DFT results

Boltzmann equation in r2SCAN, with Ga's mass set to 102.9 predicts that Rh2O3(II)-type gallium sesquioxide (temperature: 300, grain: 20, mass of: Ga, mass: 102.9) has a mean lattice thermal conductivity in grains of 20 nm at 300 K by the Boltzmann equation in r2SCAN, with one element's mass changed of 4.06 W/(m K). Boltzmann equation in r2SCAN, with Al's mass set to 69.7 gives ordered Sc0.25Al0.75N (No. 8) (temperature: 300, grain: 20, mass of: Al, mass: 69.7) a mean lattice thermal conductivity in grains of 20 nm at 300 K by the Boltzmann equation in r2SCAN, with one element's mass changed of 13.25 W/(m K). Boltzmann equation in r2SCAN, with Y's mass set to 175 gives scheelite-type yttrium vanadate (No. 88) (temperature: 300, grain: 20, mass of: Y, mass: 175.0) a mean lattice thermal conductivity in grains of 20 nm at 300 K by the Boltzmann equation in r2SCAN, with one element's mass changed of 2.88 W/(m K). Boltzmann equation in r2SCAN, with Zn's mass set to 14 predicts that ZnCN2 (I-42d) (temperature: 300, grain: 20, mass of: Zn, mass: 14.0) has a mean lattice thermal conductivity in grains of 20 nm at 300 K by the Boltzmann equation in r2SCAN, with one element's mass changed of 3.54 W/(m K). Boltzmann equation in r2SCAN, with Zn's mass set to 112.4 predicts that Mg2ZnO3 (P-3m1) (temperature: 300, grain: 20, mass of: Zn, mass: 112.4) has a mean lattice thermal conductivity in grains of 20 nm at 300 K by the Boltzmann equation in r2SCAN, with one element's mass changed of 5.95 W/(m K). Boltzmann equation in r2SCAN, with Ge's mass set to 118.7 gives chalcopyrite magnesium germanium diphosphide (temperature: 300, grain: 20, mass of: Ge, mass: 118.7) a mean lattice thermal conductivity in grains of 20 nm at 300 K by the Boltzmann equation in r2SCAN, with one element's mass changed of 3.64 W/(m K). Boltzmann equation in r2SCAN+rVV10, with Ca's mass set to 87.6 gives CaGaGeH (No. 156) (temperature: 300, grain: 20, mass of: Ca, mass: 87.6) a mean lattice thermal conductivity in grains of 20 nm at 300 K by the Boltzmann equation in r2SCAN, with one element's mass changed of 3.27 W/(m K).